## amorphous multicomponent oxide with In, Ga and Zn cations in a mole ratio of 3:2:1, In atom (bonded to 6 O at 2.04 to 2.49 Å), sample 1, generated by quenching, no defect introduced
LAK on r²SCAN geometries results
remark: such values missed their lab check, which had only other elements; a learned potential made the glass
C_Q (e²qQ/h) of ¹¹⁵In: -353 MHz

## amorphous multicomponent oxide with In, Ga and Zn cations in a mole ratio of 2:2:1, In atom (bonded to 5 O; 3.16 Å from the defect) at interstitial H (charge -1; as a hydroxyl; nearest metals Ga at 2.4 Å, In at 2.6 Å, In at 2.7 Å, In at 3.2 Å and In at 3.2 Å)
r2SCAN results
remark: such values missed their lab check, which had only other elements; a learned potential made the glass; metals trap two of the electrons, and in HSE06 such forms are almost never as stable as charge +1; includes a lasting rearrangement of the glass; the sign means little, as η is near 1
C_Q (e²qQ/h) of ¹¹⁵In: 99 MHz
EFG asymmetry parameter η: 0.91